## SrNi6Sn6 in Immm
r2SCAN meta-GGA results
formation enthalpy: -0.19 eV per atom

## ScGaSn in Cmcm
r2SCAN meta-GGA results
formation enthalpy: -0.44 eV per atom

## Ba3Er2O5F2 in I4/mmm
r2SCAN meta-GGA results
formation enthalpy: -3.64 eV per atom

## Y6ZnAl in I4/mmm
r2SCAN meta-GGA results
formation enthalpy: -0.18 eV per atom

## C6H14Cl2FeNO5 in P-1
r²SCAN+rVV10 results
formation enthalpy: -0.65 eV per atom

## Sr2Ir2InSi in P4mm
r2SCAN meta-GGA results
formation enthalpy: -0.61 eV per atom

## La3MgO in Pmmm
r²SCAN+rVV10 results
formation enthalpy: -1.24 eV per atom

## NaGdCoWO6 in P21
r²SCAN+U results
formation enthalpy: -2.51 eV per atom